Relaxed structures from a DFT study of Ge on Hf's site in HfSiO4 (I41/amd)

They can include metastable forms and reference structures, such as a clean host or a free molecule. Learned potentials proposed many of the starting structures, and made any amorphous part.

A periodic cell (GeHf29O120Si30, charge -2), relaxed in HSE06:
180
Lattice="9.8718 3.2906 8.9562 3.2906 -9.8718 -8.9562 -3.2906 9.8718 -8.9562" pbc="T T T"
O -0.001 0.348 -16.577
Si 0 1.645 -15.647
O 1.226 -1.69 -15.231
O 1.215 1.646 -14.551
Hf 3.286 1.648 -14.182
O 3.291 -0.428 -13.769
O 0.003 3.731 -13.103
Si 3.294 -1.634 -12.688
Hf 0 1.645 -12.69
O 2.08 -4.92 -12.285
O 2.08 1.647 -12.258
O 4.502 1.639 -12.274
O 2.077 -1.612 -11.62
O 4.511 -1.608 -11.619
Si 3.29 -4.885 -11.194
Si 3.295 1.651 -11.192
Hf -0.005 4.937 -11.201
O -0.002 0.433 -10.777
O 6.59 0.428 -10.777
O 6.565 2.843 -10.794
O 0.002 2.858 -10.777
O 3.292 -3.628 -10.174
O 3.287 -6.02 -10.071
O 3.296 0.446 -10.11
O 3.285 2.862 -10.117
Ge 3.29 -8.227 -9.703
Hf 3.294 -1.631 -9.696
Si 0 1.645 -9.703
Si 6.582 1.645 -9.704
Hf 3.277 4.939 -9.709
O 1.217 -1.64 -9.288
O 5.373 -1.637 -9.286
O -1.217 4.93 -9.288
O 1.2 4.942 -9.295
O 5.274 4.938 -9.231
O 5.383 -4.919 -8.613
O 1.213 1.643 -8.628
O 7.779 1.628 -8.613
O 5.364 1.651 -8.634
O -1.198 8.21 -8.611
Hf 3.29 -4.978 -8.223
Si 6.581 -1.645 -8.208
Hf 3.292 1.65 -8.204
Si -0.006 4.94 -8.213
Si 6.531 4.935 -8.211
O 3.292 -2.858 -7.807
O 3.295 -0.431 -7.783
O 3.258 3.723 -7.785
O 3.254 6.156 -7.786
O 3.292 -6.928 -7.62
O 6.593 -2.855 -7.131
O 6.57 -0.435 -7.131
O -0.002 3.725 -7.147
O 6.565 3.726 -7.12
O 0.006 6.147 -7.132
O 6.57 6.144 -7.122
Hf 6.575 -4.938 -6.716
Si 3.294 -1.659 -6.722
Hf 0 1.645 -6.715
Hf 6.587 1.647 -6.716
Si 3.279 4.94 -6.717
Hf -0.008 8.231 -6.714
O 2.065 -4.891 -6.275
O 4.52 -4.889 -6.273
O 2.086 1.642 -6.302
O 4.506 1.649 -6.318
O 8.643 1.598 -6.273
O 2.079 8.236 -6.3
O 4.503 8.217 -6.3
O 2.082 -1.653 -5.646
O 4.506 -1.667 -5.645
O 8.656 -1.624 -5.645
O 2.073 4.936 -5.636
O 4.497 4.95 -5.648
O 8.657 4.935 -5.595
Si 3.292 -4.924 -5.223
Hf 6.581 -1.645 -5.224
Si 3.302 1.644 -5.226
Si 9.871 1.634 -5.223
Hf -0.003 4.931 -5.223
Hf 6.586 4.933 -5.225
Si 3.291 8.226 -5.224
O 0 0.43 -4.854
O -0.001 2.86 -4.854
O 6.588 -6.145 -4.803
O 6.603 -3.72 -4.804
O 6.56 0.43 -4.804
O 6.574 2.854 -4.803
O 0.014 7.021 -4.801
O 6.581 7.009 -4.813
O 9.825 -3.707 -4.176
O 3.338 0.416 -4.176
O 3.336 2.871 -4.174
O 3.287 -3.721 -4.131
O 9.875 0.43 -4.131
O 9.869 2.85 -4.147
O 3.281 7.015 -4.149
O 3.3 9.439 -4.149
Si 0 1.645 -3.758
Si 6.595 -4.932 -3.727
Hf 9.874 -1.651 -3.733
Hf 3.289 -1.64 -3.733
Si 6.568 1.642 -3.727
Hf 3.286 4.928 -3.735
Si 6.578 8.215 -3.732
O 1.21 -1.661 -3.329
O 5.371 -1.657 -3.318
O 7.791 -1.634 -3.318
O 1.208 4.947 -3.326
O 5.37 4.942 -3.317
O 7.792 4.934 -3.302
O 1.298 1.644 -2.828
O 5.367 -4.931 -2.665
O 7.796 1.641 -2.666
O 5.361 8.19 -2.663
O 7.795 8.193 -2.664
O 7.794 -4.934 -2.642
O 5.369 1.644 -2.642
Hf 9.914 -4.936 -2.226
Si 6.581 -1.645 -2.241
Hf 3.248 1.645 -2.226
Hf 9.877 1.644 -2.245
Si 6.577 4.93 -2.236
Hf 3.291 8.227 -2.241
O 3.285 -2.862 -1.815
O 9.855 -2.843 -1.836
O 3.308 -0.448 -1.836
O 9.877 -0.429 -1.815
O 3.307 3.738 -1.837
O 3.281 6.153 -1.821
O 6.573 -2.854 -1.163
O 6.59 -0.437 -1.163
O 6.587 3.719 -1.161
O 6.575 6.136 -1.154
O 6.58 10.21 -1.218
Hf 6.595 1.642 -0.753
Si 3.291 -1.644 -0.745
Si 9.871 -1.646 -0.745
Si 3.29 4.937 -0.748
Hf 6.578 8.212 -0.74
O 10.956 -4.94 -0.378
O 2.207 1.649 -0.378
O 4.598 1.643 -0.275
O 8.672 1.639 -0.338
O 4.499 8.218 -0.33
O 8.654 -1.655 0.328
O 4.508 -1.636 0.328
O 11.069 -1.629 0.345
O 4.507 4.93 0.323
O 8.659 4.938 0.328
Hf 6.581 -1.645 0.748
Si 3.341 1.646 0.745
Si 9.877 1.641 0.743
Hf 6.581 11.559 0.734
Hf 6.58 4.931 0.752
O 6.58 9.439 1.15
O 6.618 0.425 1.17
O 6.614 2.859 1.171
O 6.576 7.012 1.173
O 3.302 0.437 1.834
O 9.866 0.434 1.825
O 3.307 2.855 1.836
O 9.874 2.856 1.809
Hf 9.88 -1.65 2.242
Si 6.593 1.642 2.239
Si 6.578 8.24 2.234
O 5.366 4.932 2.639
O 7.786 4.939 2.654
O 5.375 1.632 3.308
O 7.799 1.645 3.32
O 7.79 8.234 3.31
Hf 9.875 1.65 3.733
Si 6.569 4.937 3.73
O 9.858 -0.439 4.155
O 6.536 3.71 4.782
Hf 6.586 1.653 5.221
O 8.663 1.634 5.63
O 8.574 4.937 6.128
Si 9.873 1.595 6.719
O 9.875 2.729 7.841

A periodic cell (GeHf29O120Si30), relaxed in HSE06:
180
Lattice="9.8718 3.2906 8.9562 3.2906 -9.8718 -8.9562 -3.2906 9.8718 -8.9562" pbc="T T T"
O 0.001 0.461 -16.712
Si 0 1.645 -15.596
O 1.211 -1.643 -15.248
O 1.212 1.643 -14.543
Hf 3.294 1.637 -14.165
O 3.294 -0.453 -13.753
O 0 3.728 -13.087
Si 3.287 -1.674 -12.682
Hf 0 1.645 -12.645
O 2.081 -5.038 -12.257
O 2.087 1.635 -12.252
O 4.509 1.629 -12.268
O 2.078 -1.682 -11.599
O 4.495 -1.683 -11.598
Si 3.289 -5.112 -11.173
Si 3.304 1.624 -11.184
Hf 0.02 4.948 -11.188
O -0.002 0.431 -10.769
O 6.589 0.436 -10.78
O 0.002 2.859 -10.769
O 6.596 2.86 -10.786
O 3.29 -6.347 -10.069
O 3.288 -3.872 -10.109
O 3.299 0.403 -10.115
O 3.313 2.84 -10.11
Hf 3.283 -1.692 -9.712
Si 0 1.645 -9.693
Si 6.593 1.651 -9.706
Hf 3.345 4.93 -9.702
Ge 3.291 -8.227 -9.383
O 1.196 -1.67 -9.295
O 5.367 -1.661 -9.289
O 1.239 4.943 -9.293
O 5.497 4.936 -9.296
O -1.197 4.96 -9.295
O 5.36 -4.952 -8.624
O 1.217 1.642 -8.627
O 5.382 1.645 -8.629
O 7.803 1.661 -8.624
O -1.212 8.245 -8.622
Hf 3.287 -4.953 -8.196
Si 6.581 -1.645 -8.211
Hf 3.299 1.63 -8.212
Si 0.021 4.947 -8.22
Si 6.702 4.939 -8.213
O 3.29 -7.043 -7.756
O 3.282 -2.875 -7.809
O 3.286 -0.457 -7.807
O 3.324 3.727 -7.804
O 3.321 6.145 -7.806
O 0.009 3.731 -7.152
O 6.58 -2.859 -7.136
O 6.582 -0.432 -7.136
O 6.657 3.73 -7.134
O 6.654 6.149 -7.131
O 0.01 6.153 -7.138
Hf 6.576 -4.939 -6.719
Si 3.287 -1.662 -6.723
Hf 0 1.645 -6.722
Hf 6.587 1.649 -6.719
Si 3.308 4.936 -6.723
Hf 0.001 8.221 -6.713
O 2.08 -4.938 -6.292
O 4.496 -4.941 -6.294
O 2.095 1.643 -6.317
O 4.514 1.643 -6.327
O 8.666 1.651 -6.294
O 2.079 8.223 -6.301
O 4.502 8.23 -6.301
O 4.503 -1.666 -5.651
O 8.66 -1.625 -5.651
O 2.077 -1.661 -5.642
O 2.092 4.941 -5.646
O 4.52 4.949 -5.649
O 8.66 4.938 -5.587
Si 3.289 -4.933 -5.211
Hf 6.581 -1.645 -5.226
Si 3.308 1.646 -5.242
Si 9.873 1.643 -5.21
Hf 0.004 4.908 -5.229
Hf 6.578 4.944 -5.209
Si 3.291 8.226 -5.222
O 0 0.441 -4.865
O 0 2.85 -4.865
O 6.596 -6.154 -4.806
O 6.59 -3.73 -4.808
O 6.572 0.439 -4.808
O 6.567 2.863 -4.806
O -0.001 6.989 -4.8
O 6.578 7.034 -4.797
O 9.821 -3.717 -4.177
O 3.341 0.427 -4.177
O 3.342 2.867 -4.179
O 3.291 -3.72 -4.138
O 9.871 0.429 -4.138
O 9.872 2.853 -4.131
O 3.292 7.015 -4.144
O 3.289 9.438 -4.144
Si 0 1.645 -3.757
Si 6.601 -4.94 -3.726
Hf 9.875 -1.657 -3.731
Hf 3.287 -1.634 -3.732
Si 6.561 1.65 -3.726
Hf 3.285 4.929 -3.732
Si 6.585 8.255 -3.726
O 5.369 -1.649 -3.319
O 7.793 -1.642 -3.319
O 1.21 -1.544 -3.301
O 1.208 4.839 -3.303
O 7.785 4.946 -3.296
O 5.363 4.952 -3.312
O 1.28 1.646 -2.808
O 5.388 -4.941 -2.648
O 7.808 -4.941 -2.641
O 5.354 1.651 -2.641
O 7.774 1.651 -2.648
O 5.377 8.264 -2.642
O 7.794 8.263 -2.643
Hf 9.934 -4.938 -2.281
Hf 3.229 1.647 -2.281
Si 6.581 -1.645 -2.242
Hf 9.852 1.633 -2.232
Si 6.568 4.957 -2.228
Hf 3.291 8.226 -2.236
O 9.88 -2.866 -1.826
O 3.292 -2.845 -1.823
O 3.283 -0.424 -1.826
O 9.871 -0.445 -1.823
O 3.276 3.721 -1.83
O 3.282 6.145 -1.824
O 6.594 -2.858 -1.162
O 6.568 -0.433 -1.162
O 6.559 3.741 -1.154
O 6.573 6.178 -1.159
O 6.584 10.453 -1.153
Si 3.279 4.93 -0.75
Hf 6.589 8.273 -0.756
Si 9.874 -1.658 -0.747
Si 3.289 -1.633 -0.747
Hf 6.527 1.652 -0.746
O 11.258 -4.934 -0.329
O 1.904 1.643 -0.329
O 4.375 1.645 -0.339
O 8.633 1.638 -0.337
O 4.505 8.242 -0.333
O 8.662 -1.651 0.333
O 11.084 -1.664 0.335
O 4.5 -1.64 0.333
O 4.489 4.936 0.327
O 8.654 4.939 0.329
Hf 6.581 -1.645 0.741
Si 3.17 1.642 0.743
Si 9.851 1.634 0.737
Hf 6.573 4.951 0.744
Hf 6.585 11.534 0.76
O 6.586 7.038 1.15
O 6.59 9.456 1.147
O 6.551 0.437 1.15
O 6.548 2.855 1.152
O 3.218 0.432 1.825
O 9.862 0.428 1.818
O 3.215 2.851 1.822
O 9.863 2.851 1.805
Hf 9.871 -1.639 2.243
Si 6.564 1.645 2.233
Si 6.585 8.243 2.233
O 5.358 4.938 2.629
O 7.777 4.938 2.639
O 5.352 1.633 3.307
O 7.78 1.64 3.31
O 7.795 8.242 3.314
Hf 9.868 1.673 3.728
Si 6.564 4.935 3.715
O 9.873 -0.407 4.156
O 6.53 3.714 4.777
Hf 6.587 1.653 5.224
O 8.664 1.743 5.653
O 8.592 4.935 6.149
Si 9.873 1.822 6.739
O 9.872 3.057 7.843

A periodic cell (GeHf29O120Si30, charge +1, net moment 1 μB), relaxed in HSE06:
180
Lattice="9.8718 3.2906 8.9562 3.2906 -9.8718 -8.9562 -3.2906 9.8718 -8.9562" pbc="T T T"
O 0 0.465 -16.702
Si -0.003 1.648 -15.578
O 1.213 -1.645 -15.253
O 1.212 1.648 -14.537
Hf 3.294 1.64 -14.168
O 3.298 -0.448 -13.76
O -0.002 3.728 -13.087
Si 3.294 -1.667 -12.686
Hf -0.001 1.644 -12.642
O 2.082 -5.042 -12.26
O 2.088 1.636 -12.254
O 4.511 1.635 -12.271
O 2.087 -1.68 -11.603
O 4.5 -1.68 -11.6
Si 3.288 -5.124 -11.175
Si 3.305 1.626 -11.186
Hf 0.015 4.946 -11.189
O 0.001 0.426 -10.773
O 6.59 0.44 -10.778
O 0 2.859 -10.774
O 6.596 2.865 -10.78
O 3.315 -6.389 -10.102
O 3.288 -3.887 -10.106
O 3.303 0.405 -10.116
O 3.314 2.84 -10.109
Hf 3.29 -1.69 -9.717
Si 0 1.643 -9.705
Si 6.593 1.653 -9.702
Hf 3.332 4.931 -9.701
Ge 3.255 -8.236 -9.313
O 1.208 -1.68 -9.299
O 5.367 -1.66 -9.288
O 1.234 4.948 -9.296
O 5.488 4.935 -9.301
O -1.2 4.966 -9.299
O 5.355 -4.95 -8.624
O 1.216 1.643 -8.637
O 5.383 1.645 -8.622
O 7.804 1.667 -8.621
O -1.214 8.249 -8.628
Hf 3.288 -4.939 -8.191
Si 6.58 -1.645 -8.21
Hf 3.302 1.632 -8.219
Si 6.683 4.934 -8.206
Si 0.016 4.953 -8.224
O 3.286 -7.045 -7.752
O 3.289 -2.871 -7.804
O 3.279 -0.451 -7.807
O 3.323 3.725 -7.803
O 3.317 6.144 -7.807
O 0.005 3.735 -7.16
O 6.572 -2.858 -7.132
O 6.583 -0.433 -7.133
O 6.643 3.726 -7.13
O 6.643 6.144 -7.129
O 0.007 6.158 -7.139
Hf -0.005 1.648 -6.771
Hf 6.572 -4.938 -6.719
Si 3.285 -1.653 -6.721
Hf 6.589 1.645 -6.717
Si 3.304 4.937 -6.723
Hf 0.003 8.227 -6.72
O 2.078 -4.939 -6.293
O 4.493 -4.941 -6.294
O 4.507 1.631 -6.307
O 8.668 1.649 -6.294
O 2.08 1.665 -6.319
O 2.08 8.23 -6.305
O 4.502 8.231 -6.303
O 2.074 -1.66 -5.64
O 4.493 -1.637 -5.638
O 8.661 -1.633 -5.649
O 2.088 4.941 -5.647
O 4.513 4.947 -5.645
O 8.654 4.938 -5.582
Si 3.286 -4.936 -5.211
Hf 6.583 -1.648 -5.225
Si 9.877 1.642 -5.213
Si 3.288 1.672 -5.245
Hf 0 4.931 -5.236
Hf 6.572 4.942 -5.204
Si 3.291 8.232 -5.224
O -0.02 0.429 -4.894
O -0.017 2.855 -4.883
O 6.596 -6.153 -4.811
O 6.584 -3.729 -4.807
O 6.584 0.436 -4.806
O 6.574 2.861 -4.802
O 0.004 6.994 -4.803
O 6.575 7.028 -4.796
O 9.844 -3.725 -4.169
O 3.338 2.872 -4.159
O 3.289 -3.719 -4.139
O 9.877 0.428 -4.14
O 3.251 0.461 -4.149
O 9.877 2.852 -4.135
O 3.29 7.02 -4.146
O 3.291 9.442 -4.143
Si -0.091 1.636 -3.841
Si 6.596 -4.941 -3.729
Hf 9.875 -1.656 -3.732
Hf 3.281 -1.65 -3.728
Si 6.594 1.647 -3.731
Hf 3.282 4.947 -3.733
Si 6.583 8.246 -3.724
O 5.365 -1.634 -3.317
O 7.792 -1.647 -3.32
O 1.206 -1.54 -3.301
O 1.207 4.822 -3.307
O 5.358 4.945 -3.309
O 7.783 4.942 -3.294
O 1.308 1.526 -2.94
O 5.387 -4.943 -2.649
O 7.808 -4.942 -2.646
O 5.378 1.641 -2.645
O 7.79 1.65 -2.643
O 5.375 8.26 -2.641
O 7.792 8.26 -2.643
Hf 9.905 -4.938 -2.271
Hf 3.353 1.658 -2.253
Si 6.58 -1.643 -2.241
Hf 9.871 1.628 -2.238
Si 6.566 4.953 -2.226
Hf 3.292 8.231 -2.234
O 9.881 -2.874 -1.826
O 3.289 -2.838 -1.83
O 9.876 -0.451 -1.826
O 3.296 -0.414 -1.825
O 3.271 3.714 -1.821
O 3.278 6.142 -1.828
O 6.591 -2.857 -1.164
O 6.572 -0.429 -1.162
O 6.555 3.734 -1.154
O 6.57 6.173 -1.157
O 6.58 10.457 -1.151
Hf 6.586 8.27 -0.758
Si 9.877 -1.663 -0.748
Si 3.291 -1.629 -0.748
Hf 6.571 1.649 -0.728
Si 3.275 4.933 -0.747
O 1.895 1.644 -0.377
O 11.242 -4.937 -0.32
O 4.38 1.65 -0.34
O 8.648 1.631 -0.336
O 4.504 8.239 -0.331
O 8.667 -1.652 0.332
O 11.091 -1.678 0.33
O 4.501 -1.638 0.331
O 4.486 4.937 0.328
O 8.654 4.936 0.319
Hf 6.583 -1.647 0.74
Si 3.152 1.646 0.729
Si 9.868 1.627 0.735
Hf 6.566 4.952 0.74
Hf 6.587 11.521 0.762
O 6.559 0.439 1.149
O 6.587 7.035 1.149
O 6.586 9.453 1.147
O 6.56 2.854 1.151
O 3.202 0.437 1.808
O 9.871 0.421 1.819
O 9.873 2.846 1.796
O 3.196 2.854 1.806
Hf 9.869 -1.65 2.241
Si 6.567 1.646 2.235
Si 6.584 8.239 2.233
O 5.358 4.934 2.633
O 7.781 4.937 2.636
O 5.351 1.641 3.303
O 7.782 1.637 3.311
O 7.795 8.244 3.312
Hf 9.866 1.64 3.721
Si 6.566 4.934 3.712
O 9.871 -0.416 4.156
O 6.557 3.721 4.787
Hf 6.587 1.65 5.227
O 8.665 1.749 5.652
O 8.637 4.938 6.189
Si 9.87 1.825 6.742
O 9.875 3.07 7.839

A periodic cell (GeHf29O120Si30), relaxed in HSE06:
180
Lattice="9.8718 3.2906 8.9562 3.2906 -9.8718 -8.9562 -3.2906 9.8718 -8.9562" pbc="T T T"
O 0.001 0.46 -16.714
Si 0 1.645 -15.598
O 1.211 -1.644 -15.25
O 1.212 1.643 -14.546
Hf 3.294 1.637 -14.168
O 3.294 -0.454 -13.756
O 0 3.727 -13.09
Si 3.287 -1.674 -12.685
Hf 0 1.644 -12.647
O 2.081 -5.038 -12.26
O 2.087 1.635 -12.255
O 4.509 1.628 -12.271
O 2.078 -1.683 -11.601
O 4.495 -1.684 -11.601
Si 3.289 -5.113 -11.175
Si 3.304 1.623 -11.186
Hf 0.02 4.947 -11.191
O -0.002 0.43 -10.771
O 6.589 0.435 -10.783
O 0.002 2.859 -10.771
O 6.596 2.859 -10.788
O 3.29 -6.348 -10.072
O 3.288 -3.873 -10.111
O 3.299 0.402 -10.117
O 3.313 2.839 -10.112
Hf 3.283 -1.693 -9.715
Si 0 1.645 -9.695
Si 6.593 1.65 -9.709
Hf 3.345 4.929 -9.705
Ge 3.29 -8.227 -9.386
O 1.196 -1.67 -9.297
O 5.367 -1.662 -9.291
O 1.239 4.943 -9.295
O 5.497 4.935 -9.298
O -1.196 4.959 -9.297
O 5.359 -4.953 -8.626
O 1.218 1.642 -8.63
O 5.383 1.645 -8.632
O 7.803 1.661 -8.627
O -1.212 8.244 -8.624
Hf 3.287 -4.954 -8.199
Si 6.581 -1.646 -8.214
Hf 3.299 1.629 -8.215
Si 0.021 4.946 -8.222
Si 6.702 4.939 -8.216
O 3.29 -7.043 -7.758
O 3.282 -2.876 -7.811
O 3.286 -0.458 -7.809
O 3.324 3.726 -7.807
O 3.32 6.144 -7.809
O 0.009 3.73 -7.154
O 6.58 -2.859 -7.138
O 6.582 -0.433 -7.138
O 6.657 3.729 -7.136
O 6.654 6.148 -7.134
O 0.01 6.153 -7.14
Hf 6.576 -4.94 -6.722
Si 3.287 -1.663 -6.725
Hf 0 1.644 -6.724
Hf 6.587 1.648 -6.722
Si 3.308 4.936 -6.726
Hf 0.001 8.22 -6.716
O 2.08 -4.939 -6.294
O 4.496 -4.942 -6.297
O 2.095 1.643 -6.319
O 4.514 1.642 -6.33
O 8.666 1.65 -6.297
O 2.079 8.223 -6.304
O 4.502 8.229 -6.304
O 4.503 -1.666 -5.654
O 8.66 -1.626 -5.654
O 4.52 4.948 -5.652
O 2.077 -1.662 -5.645
O 2.092 4.941 -5.649
O 8.66 4.937 -5.59
Si 3.289 -4.934 -5.213
Hf 6.581 -1.646 -5.228
Si 3.308 1.645 -5.244
Si 9.873 1.642 -5.213
Hf 0.004 4.907 -5.231
Hf 6.578 4.943 -5.212
Si 3.291 8.226 -5.225
O 0 0.44 -4.867
O 0 2.849 -4.867
O 6.596 -6.154 -4.808
O 6.59 -3.731 -4.811
O 6.572 0.438 -4.811
O 6.567 2.862 -4.808
O -0.001 6.988 -4.803
O 6.578 7.033 -4.799
O 9.822 -3.718 -4.18
O 3.341 0.426 -4.18
O 3.342 2.866 -4.181
O 3.291 -3.72 -4.14
O 9.871 0.428 -4.14
O 9.872 2.852 -4.134
O 3.292 7.014 -4.146
O 3.289 9.437 -4.146
Si 0 1.644 -3.759
Si 6.601 -4.941 -3.729
Hf 9.875 -1.658 -3.734
Hf 3.287 -1.634 -3.734
Si 6.561 1.649 -3.728
Hf 3.285 4.928 -3.734
Si 6.585 8.254 -3.728
O 5.369 -1.649 -3.322
O 7.793 -1.643 -3.322
O 1.21 -1.544 -3.304
O 1.207 4.838 -3.305
O 7.785 4.945 -3.299
O 5.363 4.952 -3.315
O 1.28 1.646 -2.81
O 5.388 -4.942 -2.651
O 7.774 1.65 -2.651
O 7.808 -4.942 -2.643
O 5.354 1.65 -2.643
O 5.377 8.264 -2.645
O 7.794 8.262 -2.645
Hf 9.934 -4.939 -2.284
Hf 3.229 1.647 -2.284
Si 6.581 -1.646 -2.244
Hf 9.852 1.633 -2.235
Si 6.568 4.957 -2.23
Hf 3.291 8.226 -2.239
O 9.88 -2.867 -1.829
O 3.292 -2.846 -1.826
O 3.282 -0.425 -1.829
O 9.871 -0.446 -1.826
O 3.276 3.72 -1.832
O 3.282 6.145 -1.826
O 6.594 -2.858 -1.165
O 6.568 -0.434 -1.165
O 6.558 3.741 -1.156
O 6.573 6.177 -1.161
O 6.584 10.452 -1.155
Si 3.279 4.929 -0.753
Hf 6.589 8.273 -0.759
Si 9.874 -1.659 -0.749
Si 3.289 -1.633 -0.749
Hf 6.527 1.651 -0.748
O 11.259 -4.935 -0.331
O 1.904 1.643 -0.332
O 4.375 1.644 -0.342
O 8.633 1.637 -0.339
O 4.505 8.241 -0.335
O 8.663 -1.652 0.33
O 11.084 -1.664 0.332
O 4.5 -1.641 0.33
O 4.489 4.935 0.325
O 8.654 4.938 0.327
Hf 6.581 -1.646 0.738
Si 3.169 1.641 0.741
Si 9.851 1.634 0.734
Hf 6.573 4.95 0.741
Hf 6.585 11.534 0.757
O 6.551 0.436 1.148
O 6.548 2.854 1.149
O 6.586 7.038 1.147
O 6.59 9.456 1.145
O 3.218 0.432 1.822
O 9.862 0.427 1.816
O 9.863 2.85 1.802
O 3.215 2.85 1.82
Hf 9.871 -1.64 2.24
Si 6.564 1.644 2.231
Si 6.585 8.242 2.231
O 5.358 4.937 2.627
O 7.777 4.937 2.637
O 5.352 1.632 3.304
O 7.78 1.639 3.307
O 7.795 8.242 3.312
Hf 9.868 1.672 3.725
Si 6.564 4.934 3.712
O 9.873 -0.408 4.153
O 6.53 3.714 4.775
Hf 6.587 1.652 5.222
O 8.664 1.742 5.651
O 8.592 4.934 6.147
Si 9.873 1.821 6.737
O 9.872 3.056 7.84

A periodic cell (GeHf29O120Si30, charge -1, net moment 1 μB), relaxed in HSE06:
180
Lattice="9.8718 3.2906 8.9562 3.2906 -9.8718 -8.9562 -3.2906 9.8718 -8.9562" pbc="T T T"
O 0 0.432 -16.702
Si 0 1.645 -15.63
O 1.214 -1.647 -15.251
O 1.213 1.644 -14.562
Hf 3.295 1.644 -14.175
O 3.291 -0.437 -13.762
O 0.003 3.725 -13.098
Si 3.289 -1.65 -12.686
Hf 0 1.645 -12.668
O 2.081 -4.956 -12.272
O 2.082 1.644 -12.26
O 4.504 1.636 -12.271
O 2.075 -1.642 -11.611
O 4.502 -1.643 -11.611
Si 3.289 -4.965 -11.183
Si 3.297 1.642 -11.19
Hf 0.009 4.94 -11.195
O -0.002 0.433 -10.774
O 6.585 0.431 -10.779
O 0.003 2.857 -10.774
O 6.582 2.851 -10.786
O 3.289 -6.125 -10.059
O 3.29 -3.716 -10.136
O 3.294 0.43 -10.114
O 3.297 2.854 -10.115
Hf 3.287 -1.653 -9.704
Si 0 1.645 -9.695
Si 6.584 1.645 -9.705
Hf 3.316 4.935 -9.707
Ge 3.29 -8.227 -9.465
O 1.204 -1.65 -9.291
O 5.37 -1.646 -9.287
O -1.204 4.94 -9.291
O 1.222 4.94 -9.292
O 5.384 4.937 -9.27
O 5.376 -4.925 -8.618
O 1.215 1.644 -8.625
O 5.37 1.649 -8.63
O 7.787 1.633 -8.618
O -1.202 8.214 -8.617
Hf 3.289 -4.948 -8.227
Si 6.581 -1.646 -8.21
Hf 3.294 1.644 -8.206
Si 0.01 4.94 -8.215
Si 6.609 4.938 -8.209
O 3.287 -2.861 -7.803
O 3.291 -0.439 -7.794
O 3.295 3.726 -7.795
O 3.292 6.15 -7.796
O 3.291 -7.013 -7.746
O 6.586 -2.856 -7.133
O 6.577 -0.435 -7.133
O 0.005 3.725 -7.145
O 6.601 3.728 -7.125
O 0.008 6.147 -7.133
O 6.602 6.148 -7.125
Hf 6.578 -4.938 -6.718
Si 3.291 -1.654 -6.721
Hf 0 1.645 -6.708
Hf 6.585 1.647 -6.718
Si 3.294 4.938 -6.719
Hf -0.003 8.224 -6.715
O 2.077 -4.934 -6.295
O 4.505 -4.935 -6.295
O 2.09 1.645 -6.306
O 4.508 1.646 -6.318
O 8.658 1.644 -6.295
O 2.079 8.228 -6.301
O 4.502 8.225 -6.301
O 2.08 -1.653 -5.643
O 4.505 -1.662 -5.647
O 8.658 -1.629 -5.647
O 2.083 4.938 -5.641
O 4.507 4.948 -5.646
O 8.659 4.936 -5.606
Si 3.292 -4.935 -5.223
Hf 6.581 -1.645 -5.225
Si 3.304 1.645 -5.228
Si 9.871 1.644 -5.223
Hf 0.001 4.92 -5.224
Hf 6.578 4.937 -5.219
Si 3.291 8.226 -5.223
O 6.591 -6.149 -4.804
O 6.592 -3.726 -4.808
O 0.001 0.435 -4.847
O 6.571 0.435 -4.808
O 0 2.856 -4.847
O 6.571 2.858 -4.804
O 0 7.01 -4.805
O 6.581 7.018 -4.806
O 9.825 -3.711 -4.172
O 3.337 0.42 -4.172
O 3.337 2.869 -4.171
O 3.291 -3.724 -4.144
O 9.872 0.433 -4.144
O 9.869 2.856 -4.142
O 3.288 7.014 -4.147
O 3.293 9.438 -4.147
Si 6.599 -4.936 -3.726
Hf 9.875 -1.653 -3.733
Hf 3.288 -1.638 -3.733
Si 0 1.645 -3.74
Si 6.563 1.645 -3.726
Hf 3.286 4.928 -3.732
Si 6.584 8.231 -3.73
O 5.371 -1.653 -3.319
O 1.21 -1.626 -3.315
O 7.792 -1.638 -3.319
O 1.208 4.916 -3.315
O 5.368 4.944 -3.315
O 7.79 4.937 -3.304
O 1.294 1.645 -2.81
O 5.378 -4.936 -2.657
O 7.784 1.645 -2.657
O 5.37 8.224 -2.655
O 7.797 8.223 -2.655
O 7.803 -4.936 -2.643
O 5.36 1.645 -2.643
Hf 9.933 -4.936 -2.246
Si 6.581 -1.646 -2.241
Hf 3.23 1.645 -2.246
Hf 9.863 1.641 -2.239
Si 6.575 4.939 -2.234
Hf 3.291 8.226 -2.24
O 3.293 -2.858 -1.822
O 9.869 -2.852 -1.829
O 3.294 -0.439 -1.829
O 9.87 -0.433 -1.822
O 3.291 3.73 -1.83
O 3.287 6.15 -1.823
O 6.584 -2.856 -1.163
O 6.579 -0.435 -1.163
O 6.575 3.726 -1.159
O 6.578 6.151 -1.158
O 6.583 10.297 -1.18
Hf 6.556 1.645 -0.75
Si 3.292 -1.644 -0.747
Si 9.871 -1.647 -0.747
Si 3.288 4.935 -0.749
Hf 6.585 8.234 -0.747
O 11.104 -4.935 -0.341
O 2.059 1.645 -0.341
O 4.488 1.644 -0.313
O 8.65 1.641 -0.336
O 4.503 8.227 -0.331
O 4.506 -1.641 0.33
O 8.657 -1.65 0.33
O 11.074 -1.633 0.339
O 4.502 4.932 0.326
O 8.657 4.937 0.331
Hf 6.581 -1.645 0.745
Si 3.263 1.643 0.747
Si 9.862 1.641 0.741
Hf 6.579 4.937 0.75
Hf 6.583 11.528 0.729
O 6.581 0.431 1.16
O 6.577 2.855 1.162
O 6.582 7.02 1.162
O 6.585 9.441 1.153
O 3.271 0.433 1.831
O 9.864 0.434 1.823
O 3.271 2.853 1.831
O 9.868 2.856 1.811
Hf 9.875 -1.643 2.241
Si 6.579 1.642 2.237
Si 6.582 8.235 2.236
O 5.364 4.935 2.638
O 7.782 4.936 2.651
O 5.365 1.632 3.311
O 7.79 1.643 3.315
O 7.793 8.233 3.313
Hf 9.871 1.661 3.733
Si 6.568 4.936 3.728
O 9.872 -0.429 4.151
O 6.535 3.712 4.785
Hf 6.587 1.653 5.224
O 8.664 1.665 5.641
O 8.579 4.936 6.146
Si 9.873 1.674 6.73
O 9.873 2.834 7.854
